Relaxed structures from a DFT study of F at the Σ11 (113)[1-10] symmetric tilt grain boundary in fcc Au

They can include metastable forms and reference structures, such as a clean host or a free molecule. Learned potentials proposed many of the starting structures, and made any amorphous part.

A periodic cell (Au107F), relaxed in r2SCAN:
108
Lattice="12.3734 0 0 0 12.3734 0 0 0 12.3734" pbc="T T T"
Au 4.154 -0.001 0
Au 12.343 0.001 0.001
Au 6.213 2.035 0.002
Au 10.286 2.037 0.001
Au 0.004 4.128 -0.001
Au 4.123 4.128 0.002
Au 2.061 6.187 0
Au 6.197 6.189 0.002
Au 4.119 8.245 0.001
Au 8.252 8.275 0.002
Au 2.061 10.322 0.001
Au 6.211 10.336 0
Au 10.286 10.337 -0.001
F 8.251 12.369 0.003
Au 6.212 0.001 2.039
Au 10.288 0.001 2.039
Au 8.249 2.039 2.039
Au 8.25 10.337 2.038
Au 2.063 -0.001 2.054
Au 4.136 2.056 2.058
Au 12.364 2.054 2.056
Au 2.061 4.12 2.061
Au 6.195 4.114 2.057
Au 10.305 4.111 2.055
Au 4.131 6.187 2.063
Au 8.249 6.184 2.054
Au 12.366 6.186 2.059
Au 2.061 8.253 2.062
Au 6.195 8.26 2.056
Au 10.303 8.258 2.055
Au 4.134 10.317 2.057
Au 12.362 10.317 2.057
Au 0.004 -0.001 4.127
Au 4.122 0 4.128
Au 8.247 0.003 4.095
Au 2.062 2.061 4.119
Au 6.192 2.057 4.117
Au 10.306 2.056 4.114
Au 4.128 4.12 4.121
Au 8.252 4.128 4.13
Au 12.37 4.121 4.12
Au 2.062 6.186 4.123
Au 6.19 6.186 4.117
Au 10.311 6.186 4.116
Au 8.249 8.245 4.127
Au 4.129 8.253 4.12
Au 12.368 8.251 4.121
Au 2.062 10.311 4.119
Au 6.192 10.319 4.115
Au 10.303 10.316 4.114
Au 2.061 0 6.187
Au 6.195 0 6.19
Au 10.302 0 6.184
Au 4.13 2.061 6.187
Au 8.25 2.052 6.189
Au 12.367 2.061 6.187
Au 2.062 4.122 6.187
Au 6.187 4.121 6.187
Au 10.31 4.121 6.187
Au 4.127 6.188 6.186
Au 8.248 6.187 6.187
Au 12.37 6.185 6.188
Au 2.061 8.251 6.186
Au 6.186 8.252 6.187
Au 10.31 8.252 6.187
Au 4.13 10.312 6.186
Au 8.247 10.321 6.186
Au 12.368 10.312 6.187
Au 0.001 0 8.245
Au 4.119 0.001 8.246
Au 8.248 4.129 8.247
Au 8.245 8.245 8.244
Au 2.062 2.062 8.255
Au 6.194 2.057 8.26
Au 10.304 2.055 8.259
Au 4.129 4.122 8.253
Au 12.368 4.12 8.253
Au 2.062 6.187 8.251
Au 6.186 6.187 8.258
Au 10.307 6.187 8.256
Au 4.127 8.252 8.253
Au 12.37 8.252 8.253
Au 2.062 10.312 8.255
Au 6.191 10.318 8.259
Au 10.305 10.316 8.257
Au 8.25 12.37 8.278
Au 2.061 0.001 10.319
Au 8.248 2.034 10.337
Au 4.136 2.055 10.317
Au 12.363 2.057 10.316
Au 2.063 4.12 10.312
Au 6.194 4.114 10.319
Au 10.301 4.113 10.318
Au 4.13 6.187 10.314
Au 8.247 6.189 10.32
Au 12.366 6.186 10.311
Au 2.063 8.253 10.313
Au 6.192 8.262 10.319
Au 10.302 8.259 10.316
Au 4.133 10.319 10.318
Au 8.248 10.334 10.334
Au 12.362 10.318 10.315
Au 6.21 12.371 10.335
Au 10.285 12.372 10.335
Au 2.063 2.051 12.372
Au 8.245 4.098 12.371
Au 10.3 6.184 12.372
Au 0 8.245 12.371

A periodic cell (Au108F), relaxed in r2SCAN:
109
Lattice="12.3734 0 0 0 12.3734 0 0 0 12.3734" pbc="T T T"
Au 4.11 0.014 0.014
Au 8.266 0.007 0.006
Au 6.185 2.059 0.003
Au 10.341 2.052 0.012
Au 0.018 4.106 0.014
Au 4.242 4.236 0.017
Au 2.064 6.178 0.006
Au 0.015 8.264 0.008
Au 10.211 10.204 0.014
Au 2.06 10.333 0.014
F 1.038 1.032 1.036
Au 10.343 0.012 2.049
Au 2.057 4.102 2.049
Au 4.24 10.198 2.05
Au 6.185 0.006 2.06
Au 4.113 2.052 2.053
Au 8.269 2.06 2.06
Au 6.212 4.121 2.079
Au 10.21 4.242 2.054
Au 0.013 6.178 2.059
Au 4.127 6.204 2.079
Au 8.234 6.217 2.069
Au 6.22 8.224 2.068
Au 10.329 8.239 2.078
Au 2.065 8.257 2.06
Au 0.028 10.339 2.052
Au 8.242 10.318 2.079
Au 12.109 2.332 2.332
Au 2.345 12.115 2.334
Au 0.019 0.016 4.105
Au 2.059 2.055 4.105
Au 6.212 2.08 4.122
Au 4.114 4.107 4.105
Au 8.24 4.144 4.142
Au 2.084 6.202 4.12
Au 6.186 6.18 4.132
Au 10.306 6.209 4.141
Au 4.147 8.23 4.14
Au 12.367 8.234 4.12
Au 8.267 8.259 4.134
Au 6.212 10.295 4.139
Au 10.339 10.332 4.108
Au 8.244 12.361 4.118
Au 4.248 0.015 4.24
Au 10.211 2.055 4.242
Au 0.021 4.237 4.239
Au 2.057 10.202 4.234
Au 2.065 0.007 6.179
Au 0.012 2.059 6.181
Au 4.128 2.081 6.204
Au 8.232 2.071 6.215
Au 2.088 4.122 6.202
Au 6.187 4.136 6.179
Au 10.303 4.145 6.209
Au 0.003 6.215 6.215
Au 4.14 6.181 6.178
Au 8.25 6.195 6.194
Au 2.075 8.224 6.211
Au 6.2 8.244 6.194
Au 10.314 8.258 6.179
Au 4.146 10.295 6.204
Au 8.266 10.304 6.177
Au 12.367 10.318 6.201
Au 6.223 12.368 6.213
Au 10.323 12.359 6.204
Au 6.221 2.073 8.223
Au 10.323 2.079 8.236
Au 4.147 4.143 8.232
Au 12.364 4.123 8.236
Au 2.076 6.216 8.225
Au 6.201 6.193 8.245
Au 0.002 8.224 8.225
Au 8.25 8.246 8.242
Au 2.086 10.315 8.234
Au 10.303 10.295 8.23
Au 4.129 12.356 8.231
Au 8.23 12.368 8.225
Au 0.011 0.005 8.26
Au 2.065 2.061 8.257
Au 8.267 4.136 8.261
Au 10.311 6.184 8.26
Au 4.139 8.257 8.258
Au 6.185 10.302 8.259
Au 10.204 0.01 10.2
Au 4.244 2.051 10.196
Au 2.052 4.238 10.201
Au 0.019 10.2 10.198
Au 2.062 0.009 10.327
Au 0.022 2.052 10.334
Au 8.241 2.08 10.317
Au 6.211 4.144 10.299
Au 10.34 4.109 10.331
Au 4.145 6.204 10.297
Au 8.265 6.182 10.307
Au 12.366 6.207 10.319
Au 2.084 8.234 10.318
Au 10.302 8.233 10.297
Au 6.186 8.255 10.305
Au 4.115 10.331 10.331
Au 8.237 10.295 10.297
Au 6.209 12.36 10.315
Au 2.338 2.324 12.098
Au 12.116 12.111 12.094
Au 8.244 4.118 12.359
Au 6.22 6.213 12.371
Au 10.327 6.208 12.359
Au 4.123 8.233 12.356
Au 8.232 8.226 12.37
Au 6.208 10.318 12.359

A periodic cell (Au109F), relaxed in r2SCAN with the first 15 atoms held:
110
Lattice="7.2911 4.8364 0 -7.2911 4.8364 0 0 0 27.6438" pbc="T T T"
Au -3.645 2.45 0
Au -0.729 2.45 0
Au 2.187 2.449 0
Au -2.187 7.286 0
Au 0.729 7.286 0
Au -6.562 5.073 1.371
Au -3.646 5.074 1.371
Au -0.729 5.074 1.371
Au 2.187 5.074 1.371
Au 5.104 5.074 1.371
Au -6.562 5.073 26.273
Au -3.646 5.074 26.273
Au -0.729 5.074 26.273
Au 2.187 5.074 26.273
Au 5.104 5.074 26.273
Au -2.187 2.863 2.525
Au 0.727 2.862 2.517
Au 3.648 2.862 2.525
Au -0.732 7.699 2.525
Au 2.189 7.698 2.517
Au -0.731 0.661 3.844
Au -5.105 5.496 3.846
Au -2.188 5.5 3.846
Au 0.73 5.496 3.846
Au 3.647 5.497 3.844
Au -3.643 3.281 5.04
Au -0.732 3.281 5.04
Au 2.182 3.274 5.026
Au 0.733 8.11 5.026
Au -2.188 8.116 5.052
Au 0.718 1.078 6.324
Au -3.645 5.923 6.329
Au -0.731 5.923 6.329
Au 2.198 5.915 6.324
Au 5.103 5.898 6.332
Au -5.122 3.717 7.519
Au -2.188 3.691 7.519
Au 0.747 3.717 7.519
Au 3.666 3.713 7.559
Au -0.751 8.55 7.559
Au -0.748 1.489 8.816
Au 2.195 1.524 8.808
Au 3.664 6.326 8.816
Au -2.188 6.388 8.82
Au 0.721 6.361 8.808
Au -3.638 4.145 9.976
Au -0.738 4.145 9.976
Au 2.217 4.141 9.98
Au 0.698 8.977 9.98
F 5.102 4.135 10.071
Au 0.717 1.941 11.284
Au -2.188 1.964 11.292
Au -3.644 6.801 11.293
Au -0.732 6.801 11.292
Au 2.198 6.777 11.284
Au -5.124 4.563 12.429
Au -2.188 4.612 12.445
Au 0.748 4.563 12.429
Au 3.662 4.585 12.406
Au 6.544 4.585 12.406
Au -0.733 2.367 13.798
Au 2.193 2.356 13.801
Au -2.188 7.229 13.787
Au 0.723 7.193 13.801
Au 3.648 7.203 13.798
Au -5.098 4.574 15.175
Au -2.187 4.581 15.182
Au 0.724 4.574 15.175
Au 3.651 4.581 15.161
Au 6.556 4.581 15.161
Au 0.731 1.947 16.311
Au -2.188 1.953 16.323
Au -3.642 6.791 16.316
Au -0.733 6.791 16.316
Au 2.185 6.783 16.311
Au -3.647 4.146 17.643
Au -0.728 4.146 17.643
Au 2.19 4.146 17.629
Au 5.104 4.15 17.637
Au 0.726 8.983 17.629
Au -0.727 1.527 18.831
Au 2.187 1.525 18.831
Au -2.187 6.361 18.834
Au 0.729 6.362 18.831
Au 3.643 6.363 18.831
Au -5.108 3.725 20.114
Au -2.187 3.723 20.119
Au 0.734 3.725 20.114
Au 3.646 3.723 20.112
Au -0.73 8.559 20.112
Au 0.727 1.095 21.326
Au -3.647 5.932 21.327
Au -0.728 5.932 21.327
Au 2.189 5.931 21.326
Au 5.104 5.931 21.324
Au -3.647 3.291 22.608
Au -0.728 3.291 22.608
Au 2.189 3.292 22.609
Au -2.188 8.129 22.609
Au 0.727 8.129 22.609
Au -0.731 0.67 23.805
Au -5.104 5.506 23.804
Au -2.188 5.507 23.803
Au 0.729 5.506 23.804
Au 3.647 5.506 23.805
Au -2.187 2.866 25.122
Au 0.729 2.865 25.126
Au 3.645 2.864 25.124
Au -0.729 7.701 25.123
Au 2.187 7.701 25.125

A periodic cell (Au109F), relaxed in r2SCAN with the first 15 atoms held:
110
Lattice="7.2911 4.8364 0 -7.2911 4.8364 0 0 0 27.6438" pbc="T T T"
Au -3.645 2.45 0
Au -0.729 2.45 0
Au 2.187 2.449 0
Au -2.187 7.286 0
Au 0.729 7.286 0
Au -6.562 5.073 1.371
Au -3.646 5.074 1.371
Au -0.729 5.074 1.371
Au 2.187 5.074 1.371
Au 5.104 5.074 1.371
Au -6.562 5.073 26.273
Au -3.646 5.074 26.273
Au -0.729 5.074 26.273
Au 2.187 5.074 26.273
Au 5.104 5.074 26.273
Au -2.188 2.866 2.52
Au 0.726 2.865 2.518
Au 3.644 2.865 2.518
Au -0.728 7.701 2.518
Au 2.19 7.701 2.518
Au -0.73 0.671 3.838
Au -5.104 5.507 3.84
Au -2.188 5.504 3.84
Au 0.728 5.507 3.84
Au 3.646 5.507 3.838
Au -3.646 3.291 5.038
Au -0.73 3.291 5.038
Au 2.186 3.293 5.034
Au -2.188 8.126 5.029
Au 0.729 8.129 5.034
Au 0.724 1.092 6.312
Au -3.645 5.93 6.317
Au -0.731 5.93 6.317
Au 2.191 5.929 6.312
Au 5.103 5.928 6.321
Au -5.107 3.721 7.528
Au -2.188 3.721 7.532
Au 0.73 3.721 7.528
Au 3.649 3.718 7.528
Au -0.734 8.554 7.528
Au -0.734 1.521 8.815
Au 2.176 1.522 8.797
Au -2.188 6.353 8.815
Au 0.738 6.359 8.797
Au 3.649 6.357 8.815
Au -3.658 4.143 10
Au -0.719 4.143 10
Au 2.194 4.149 10.004
Au 5.103 4.131 10.015
Au 0.72 8.986 10.004
Au -2.188 1.919 11.328
Au 0.748 1.962 11.329
Au -3.631 6.787 11.323
Au -0.747 6.787 11.324
Au 2.166 6.798 11.329
Au -2.189 4.508 12.432
Au 3.661 4.541 12.472
Au 6.543 4.541 12.472
Au -5.1 4.597 12.464
Au 0.722 4.597 12.464
Au -0.717 2.331 13.831
Au 2.235 2.392 13.832
F -2.19 6.566 13.823
Au 0.681 7.229 13.831
Au 3.634 7.167 13.831
Au -2.185 4.51 15.225
Au 3.662 4.539 15.186
Au 6.55 4.539 15.187
Au -5.094 4.593 15.194
Au 0.724 4.593 15.194
Au -2.186 1.918 16.332
Au 0.75 1.959 16.33
Au -3.628 6.784 16.333
Au -0.744 6.784 16.332
Au 2.169 6.796 16.33
Au 5.105 4.129 17.641
Au -3.654 4.142 17.656
Au -0.718 4.142 17.656
Au 2.199 4.148 17.652
Au 0.72 8.984 17.653
Au -0.732 1.519 18.84
Au -2.186 6.351 18.838
Au 3.65 6.356 18.84
Au 2.179 1.52 18.856
Au 0.74 6.356 18.856
Au -5.105 3.718 20.124
Au -2.186 3.72 20.122
Au 0.732 3.718 20.124
Au 3.649 3.716 20.126
Au -0.731 8.552 20.126
Au 0.725 1.091 21.338
Au -3.644 5.927 21.332
Au -0.729 5.927 21.332
Au 2.193 5.927 21.338
Au 5.105 5.927 21.328
Au -3.645 3.289 22.613
Au -0.729 3.29 22.613
Au 2.188 3.29 22.616
Au -2.187 8.126 22.62
Au 0.73 8.127 22.616
Au -0.73 0.669 23.809
Au -5.102 5.505 23.807
Au -2.187 5.504 23.807
Au 0.728 5.505 23.807
Au 3.647 5.505 23.809
Au -2.187 2.866 25.127
Au 0.727 2.864 25.127
Au 3.645 2.865 25.129
Au -0.728 7.702 25.129
Au 2.19 7.701 25.127

A periodic cell (Au109F), relaxed in r2SCAN with the first 15 atoms held:
110
Lattice="7.2911 4.8364 0 -7.2911 4.8364 0 0 0 27.6438" pbc="T T T"
Au -3.645 2.45 0
Au -0.729 2.45 0
Au 2.187 2.449 0
Au -2.187 7.286 0
Au 0.729 7.286 0
Au -6.562 5.073 1.371
Au -3.646 5.074 1.371
Au -0.729 5.074 1.371
Au 2.187 5.074 1.371
Au 5.104 5.074 1.371
Au -6.562 5.073 26.273
Au -3.646 5.074 26.273
Au -0.729 5.074 26.273
Au 2.187 5.074 26.273
Au 5.104 5.074 26.273
Au -2.187 2.864 2.524
Au 0.729 2.862 2.521
Au 3.645 2.861 2.518
Au -0.729 7.699 2.521
Au 2.187 7.7 2.524
Au -0.732 0.663 3.839
Au -5.102 5.5 3.844
Au -2.19 5.5 3.844
Au 0.732 5.5 3.839
Au 3.645 5.498 3.846
Au -3.646 3.28 5.042
Au -0.727 3.281 5.041
Au 2.189 3.28 5.038
Au -2.19 8.116 5.038
Au 0.727 8.117 5.041
Au 0.724 1.074 6.31
Au -3.646 5.911 6.328
Au -0.724 5.91 6.31
Au 2.189 5.913 6.325
Au 5.102 5.913 6.325
Au -5.104 3.705 7.535
Au -2.187 3.705 7.535
Au 0.735 3.703 7.534
Au 3.645 3.686 7.541
Au -0.736 8.54 7.534
Au -0.713 1.522 8.813
Au 2.2 1.506 8.829
Au -2.201 6.343 8.829
Au 3.645 6.321 8.81
Au 0.712 6.358 8.813
Au -3.646 4.135 9.995
Au -0.743 4.145 10.009
Au 2.188 4.122 9.994
Au 5.103 4.121 9.994
Au 0.743 8.981 10.009
Au -2.198 1.945 11.324
Au 0.761 1.947 11.31
F -3.646 6.801 11.259
Au -0.761 6.783 11.31
Au 2.198 6.782 11.324
Au 3.645 4.519 12.414
Au -5.078 4.614 12.43
Au -2.214 4.615 12.43
Au 0.74 4.566 12.44
Au 6.551 4.566 12.44
Au -0.705 2.349 13.815
Au 2.205 2.36 13.796
Au -2.206 7.196 13.796
Au 0.705 7.185 13.815
Au 3.645 7.236 13.817
Au -5.114 4.591 15.168
Au -2.177 4.591 15.168
Au 0.739 4.574 15.182
Au 3.646 4.591 15.155
Au 6.552 4.574 15.182
Au -2.189 1.96 16.319
Au 0.726 1.95 16.339
Au -3.646 6.797 16.312
Au -0.726 6.787 16.339
Au 2.189 6.797 16.319
Au -0.727 4.149 17.639
Au -3.646 4.158 17.636
Au 2.193 4.152 17.642
Au 5.098 4.152 17.642
Au 0.727 8.985 17.639
Au -0.734 1.527 18.841
Au 2.188 1.53 18.833
Au -2.188 6.366 18.833
Au 0.734 6.363 18.841
Au 3.646 6.369 18.831
Au -5.104 3.727 20.115
Au -2.187 3.727 20.115
Au 0.729 3.726 20.119
Au 3.646 3.728 20.121
Au -0.729 8.563 20.119
Au 0.732 1.098 21.327
Au -3.646 5.934 21.325
Au -0.732 5.935 21.327
Au 2.189 5.935 21.331
Au 5.102 5.935 21.331
Au -3.646 3.294 22.611
Au -0.73 3.293 22.611
Au 2.187 3.294 22.612
Au -2.187 8.13 22.612
Au 0.73 8.13 22.611
Au -0.728 0.671 23.804
Au -5.103 5.507 23.805
Au -2.188 5.507 23.805
Au 0.728 5.507 23.804
Au 3.646 5.504 23.806
Au -2.187 2.867 25.125
Au 0.73 2.864 25.126
Au 3.645 2.865 25.126
Au -0.73 7.701 25.125
Au 2.187 7.703 25.125

A periodic cell (Au110F), relaxed in r2SCAN with the first 15 atoms held:
111
Lattice="7.2911 4.8364 0 -7.2911 4.8364 0 0 0 27.6438" pbc="T T T"
Au -3.645 2.45 0
Au -0.729 2.45 0
Au 2.187 2.449 0
Au -2.187 7.286 0
Au 0.729 7.286 0
Au -6.562 5.073 1.371
Au -3.646 5.074 1.371
Au -0.729 5.074 1.371
Au 2.187 5.074 1.371
Au 5.104 5.074 1.371
Au -6.562 5.073 26.273
Au -3.646 5.074 26.273
Au -0.729 5.074 26.273
Au 2.187 5.074 26.273
Au 5.104 5.074 26.273
Au -2.189 2.867 2.504
Au 0.729 2.867 2.505
Au 3.647 2.867 2.504
Au -0.728 7.703 2.506
Au 2.186 7.703 2.506
Au -0.729 0.677 3.823
Au -5.104 5.513 3.823
Au -2.187 5.515 3.822
Au 0.729 5.515 3.82
Au 3.645 5.515 3.822
Au -3.644 3.303 5.007
Au -0.73 3.303 5.005
Au 2.188 3.303 5.005
Au -2.189 8.139 5.007
Au 0.729 8.137 5.01
Au 0.729 1.109 6.279
Au -3.642 5.943 6.28
Au -0.729 5.945 6.284
Au 2.187 5.944 6.284
Au 5.1 5.944 6.281
Au -5.106 3.739 7.488
Au -2.186 3.741 7.489
Au 0.728 3.741 7.488
Au 3.645 3.742 7.489
Au -0.726 8.576 7.489
Au -0.739 1.544 8.744
Au 2.196 1.545 8.741
Au -2.189 6.381 8.764
Au 0.73 6.378 8.756
Au 3.648 6.382 8.765
Au -3.641 4.163 9.943
Au 5.098 4.163 9.941
Au -0.733 4.168 9.965
Au 2.189 4.171 9.961
Au 0.731 9.012 9.957
Au 0.728 1.973 11.211
Au -0.717 6.782 11.244
Au 2.181 6.79 11.248
Au -2.142 1.993 11.279
Au -3.693 6.835 11.269
Au -5.072 4.523 12.397
Au 6.523 4.508 12.387
Au 0.737 4.589 12.432
Au -2.263 4.715 12.411
Au 3.711 4.703 12.415
Au -0.981 2.736 13.785
Au 2.435 2.694 13.79
Au -2.084 7.212 13.829
Au 0.728 7.182 13.834
Au 3.54 7.209 13.829
F 0.691 1.135 13.904
Au 0.735 4.543 15.222
Au -2.246 4.692 15.238
Au 3.696 4.682 15.235
Au -5.057 4.489 15.279
Au 6.51 4.474 15.29
Au -2.13 1.982 16.338
Au -3.702 6.822 16.349
Au -0.715 6.752 16.415
Au 2.179 6.76 16.411
Au 0.73 1.952 16.496
Au -3.632 4.149 17.711
Au 5.09 4.149 17.714
Au -0.735 4.151 17.689
Au 2.192 4.155 17.693
Au 0.732 8.99 17.703
Au -0.75 1.528 18.912
Au 2.207 1.529 18.916
Au -2.19 6.369 18.882
Au 0.73 6.362 18.901
Au 3.649 6.371 18.881
Au -5.105 3.726 20.164
Au -2.186 3.732 20.165
Au 0.728 3.726 20.165
Au 3.644 3.733 20.165
Au -0.727 8.562 20.163
Au 0.729 1.099 21.371
Au -3.64 5.934 21.369
Au -0.728 5.935 21.366
Au 2.186 5.935 21.366
Au 5.099 5.934 21.368
Au -3.646 3.295 22.643
Au -0.731 3.296 22.644
Au 2.189 3.296 22.643
Au -2.187 8.132 22.643
Au 0.729 8.13 22.642
Au -0.729 0.672 23.823
Au -5.104 5.508 23.824
Au -2.187 5.511 23.825
Au 0.729 5.508 23.827
Au 3.645 5.51 23.825
Au -2.187 2.864 25.142
Au 0.729 2.866 25.14
Au 3.645 2.865 25.142
Au -0.729 7.702 25.141
Au 2.187 7.702 25.141

A periodic cell (Au110F), relaxed in r2SCAN with the first 15 atoms held:
111
Lattice="7.2911 4.8364 0 -7.2911 4.8364 0 0 0 27.6438" pbc="T T T"
Au -3.645 2.45 0
Au -0.729 2.45 0
Au 2.187 2.449 0
Au -2.187 7.286 0
Au 0.729 7.286 0
Au -6.562 5.073 1.371
Au -3.646 5.074 1.371
Au -0.729 5.074 1.371
Au 2.187 5.074 1.371
Au 5.104 5.074 1.371
Au -6.562 5.073 26.273
Au -3.646 5.074 26.273
Au -0.729 5.074 26.273
Au 2.187 5.074 26.273
Au 5.104 5.074 26.273
Au -2.188 2.866 2.503
Au 0.729 2.864 2.506
Au 3.645 2.864 2.506
Au -0.728 7.702 2.504
Au 2.187 7.702 2.506
Au -0.73 0.673 3.826
Au -5.104 5.51 3.823
Au -2.187 5.509 3.826
Au 0.73 5.509 3.824
Au 3.645 5.509 3.823
Au -3.645 3.298 5.005
Au -0.728 3.295 5.005
Au 2.187 3.3 5.008
Au -2.189 8.132 5.005
Au 0.728 8.134 5.005
Au 0.734 1.106 6.287
Au -3.651 5.942 6.287
Au -0.726 5.936 6.287
Au 2.187 5.942 6.29
Au 5.1 5.936 6.287
Au -5.104 3.727 7.483
Au -2.193 3.729 7.472
Au 0.742 3.736 7.49
Au 3.632 3.736 7.49
Au -0.725 8.565 7.472
Au -0.718 1.545 8.753
Au 2.187 1.555 8.786
Au -2.199 6.381 8.753
Au 0.737 6.36 8.782
Au 3.636 6.36 8.782
Au -3.661 4.16 9.929
Au -0.757 4.173 9.9
Au 5.13 4.173 9.9
Au 0.743 8.996 9.929
Au 2.187 4.139 10.048
Au -2.13 2.05 11.245
Au -0.788 6.886 11.245
Au 0.757 1.987 11.314
Au 2.187 6.641 11.308
Au -3.675 6.823 11.314
Au -5.105 4.336 12.387
Au 0.389 4.646 12.368
Au 3.985 4.646 12.368
Au 6.716 4.604 12.45
Au -2.342 4.604 12.45
Au 2.187 1.791 13.836
Au -0.712 2.353 13.831
F 2.187 4.102 13.814
Au 0.689 7.113 13.832
Au 3.684 7.113 13.832
Au -2.206 7.189 13.831
Au -2.335 4.599 15.209
Au 6.709 4.599 15.209
Au -5.104 4.333 15.271
Au 0.399 4.634 15.293
Au 3.975 4.634 15.293
Au 0.757 1.978 16.346
Au -3.674 6.814 16.346
Au -2.134 2.04 16.411
Au 2.187 6.637 16.352
Au -0.784 6.877 16.411
Au 2.187 4.132 17.608
Au -3.661 4.153 17.727
Au 0.743 8.99 17.727
Au -0.759 4.167 17.756
Au 5.132 4.167 17.756
Au -0.719 1.539 18.9
Au 2.187 1.548 18.868
Au -2.199 6.375 18.9
Au 0.736 6.355 18.873
Au 3.637 6.355 18.873
Au -5.104 3.722 20.172
Au -2.194 3.723 20.181
Au 0.742 3.73 20.161
Au 3.631 3.729 20.161
Au -0.724 8.559 20.181
Au 0.734 1.101 21.362
Au -3.651 5.938 21.362
Au -0.725 5.931 21.363
Au 2.187 5.938 21.36
Au 5.099 5.931 21.363
Au -3.645 3.294 22.645
Au -0.726 3.291 22.644
Au 2.187 3.296 22.642
Au -2.191 8.127 22.644
Au 0.727 8.131 22.645
Au -0.731 0.67 23.821
Au -5.104 5.508 23.825
Au -2.187 5.506 23.821
Au 0.73 5.507 23.824
Au 3.644 5.507 23.824
Au -2.189 2.865 25.143
Au 0.728 2.864 25.141
Au 3.646 2.864 25.141
Au -0.728 7.701 25.142
Au 2.187 7.7 25.139

A periodic cell (Au109F), relaxed in r2SCAN with the first 15 atoms held:
110
Lattice="7.2911 4.8364 0 -7.2911 4.8364 0 0 0 27.6438" pbc="T T T"
Au -3.645 2.45 0
Au -0.729 2.45 0
Au 2.187 2.449 0
Au -2.187 7.286 0
Au 0.729 7.286 0
Au -6.562 5.073 1.371
Au -3.646 5.074 1.371
Au -0.729 5.074 1.371
Au 2.187 5.074 1.371
Au 5.104 5.074 1.371
Au -6.562 5.073 26.273
Au -3.646 5.074 26.273
Au -0.729 5.074 26.273
Au 2.187 5.074 26.273
Au 5.104 5.074 26.273
Au -2.187 2.866 2.518
Au 0.729 2.866 2.518
Au 3.647 2.865 2.523
Au -0.729 7.699 2.524
Au 2.185 7.701 2.523
Au -0.729 0.669 3.84
Au -5.103 5.506 3.843
Au -2.187 5.51 3.848
Au 0.729 5.51 3.848
Au 3.645 5.506 3.842
Au -3.643 3.293 5.033
Au -0.729 3.294 5.039
Au 2.185 3.293 5.033
Au -2.183 8.131 5.048
Au 0.725 8.131 5.048
Au 0.727 1.095 6.322
Au -3.646 5.931 6.326
Au -0.729 5.936 6.334
Au 2.189 5.93 6.326
Au 5.107 5.931 6.322
Au -5.105 3.717 7.524
Au -2.185 3.726 7.53
Au 0.728 3.726 7.53
Au 3.647 3.717 7.524
Au -0.729 8.562 7.56
Au -0.729 1.509 8.826
Au 2.18 1.524 8.812
Au -2.181 6.378 8.835
Au 0.724 6.378 8.835
Au 3.654 6.361 8.812
Au -0.729 4.139 9.986
Au -3.668 4.163 9.986
Au 2.21 4.163 9.986
Au 5.137 4.166 10.068
Au 0.697 9.003 10.068
Au -2.178 1.948 11.313
Au 0.721 1.948 11.313
Au -3.636 6.809 11.323
Au 2.179 6.809 11.323
Au -0.729 6.876 11.37
Au -5.127 4.585 12.444
Au -2.184 4.594 12.426
Au 0.726 4.594 12.426
Au 3.67 4.585 12.444
F 6.562 4.944 12.881
Au 2.174 2.338 13.808
Au -0.729 2.508 13.811
Au -2.206 7.154 13.819
Au 0.749 7.154 13.819
Au 3.66 7.174 13.808
Au 6.563 4.481 15.136
Au -5.116 4.533 15.172
Au -2.214 4.544 15.199
Au 0.757 4.544 15.199
Au 3.66 4.533 15.172
Au -2.168 1.899 16.302
Au 0.712 1.899 16.302
Au -3.659 6.75 16.333
Au -0.728 6.726 16.318
Au 2.203 6.75 16.333
Au 5.118 4.113 17.613
Au 0.717 8.949 17.613
Au -3.648 4.111 17.652
Au -0.728 4.111 17.654
Au 2.191 4.111 17.652
Au -0.728 1.499 18.83
Au 2.177 1.494 18.833
Au -2.188 6.333 18.836
Au 0.731 6.333 18.836
Au 3.657 6.33 18.833
Au -5.113 3.699 20.103
Au -2.188 3.698 20.126
Au 0.731 3.698 20.125
Au 3.656 3.699 20.103
Au -0.728 8.537 20.107
Au 0.728 1.073 21.328
Au -3.648 5.912 21.325
Au -0.729 5.914 21.326
Au 2.191 5.912 21.325
Au 5.106 5.91 21.328
Au -3.65 3.279 22.606
Au -0.729 3.279 22.617
Au 2.192 3.279 22.606
Au -2.186 8.113 22.606
Au 0.729 8.113 22.606
Au -0.729 0.661 23.805
Au -5.103 5.498 23.804
Au -2.188 5.497 23.805
Au 0.73 5.497 23.804
Au 3.646 5.498 23.804
Au -2.188 2.861 25.124
Au 0.73 2.861 25.124
Au 3.648 2.862 25.124
Au -0.729 7.699 25.124
Au 2.185 7.698 25.124
